1. excess Ni atom in non-crystalline Si2N2O, -1 charge state, Fermi level at the middle of the gap, averaged over supercells using the most stable site in each: DD-PBE0 on r2SCAN geometries (remark: not checked against measurements; a learned potential made the glass; the guest binds to a flaw of the glass in some cells; this method may prefer other sites) solution energy (against a free Ni atom) -1.40 eV